## Ir4ScB (space group P6/mmm, no. 191)
DFT (r2SCAN) results
average Bader volume of Sc: 11.1 Å³
average Bader volume of Ir: 18.0 Å³
average Bader volume of B: 6.2 Å³

## Ga2Cu5Ni (space group P4/mmm, no. 123)
DFT (r2SCAN) results
ρ × λ (worst axis): 8.62 ×10⁻¹⁶ Ω m²